Computed values

Task: estimate the PET-MAD-S 1.6 (machine-learned potential) result for As1 Li2 Rb1 (R-3m, rhombohedral) (remark: without LO-TO splitting).
Answer: highest-frequency Γ mode without LO–TO splitting 443 cm^-1

Q: What does HSE06+D3 give for SeTe2 (P1) (+1% biaxial strain in the (001) plane) (remark: without LO-TO splitting)?
A: The highest-frequency Γ mode without LO–TO splitting is 198 cm^-1.

Q: What does SevenNet-l3i5 (machine-learned potential) give for Au2 Ba1 Si1 (Pmmn, orthorhombic) (remark: without LO-TO splitting)?
A: The highest-frequency Γ mode without LO–TO splitting is 246 cm^-1.

Task: estimate the SevenNet-l3i5 (machine-learned potential) result for Cd1 F6 Rh1 (R-3, rhombohedral) (remark: without LO-TO splitting).
Answer: highest-frequency Γ mode without LO–TO splitting 554 cm^-1